Simulation summary

Crystal  Space group  Theory  net spin moment [μ_B/atom]
Y16Zr15SnO56  R-3m  r²SCAN  0.0
Y3C2  P-3m1  optB86b-vdW  0.0
Na2Ca3Si3O10  C2/c  PBE0  0.0
damiaoite (PtIn2)  -  r²SCAN  0.0
Zr3Ta3N  Fd-3m  LDA  0.0
Zr2CoGe2  C2/m  r²SCAN  0.0
Mg3BeSe4  I-42m  HSE06+D3  0.0
YAuO2  P63/mmc  HSE  0.0